First-principles data

When interstitial B at the coincidence interface of tetragonal MoSi2(110) with two sheets of graphene (most stable site, one solute atom per 0.71 nm², matched at 4:13 surface cells, rotated by 13.9°, graphene strained by 2.1% and 1.8%) is calculated with r2SCAN+rVV10 (remark: an idealized interface, with no sites tried inside the graphene), the r_min(B–C) measured from the solute is 1.73 Å, the r_min(B–Si) measured from the solute is 1.92 Å, the Q_Bader(B solute) is -1.14 e and the Voronoi cell volume of the B solute is 10.9 Å³.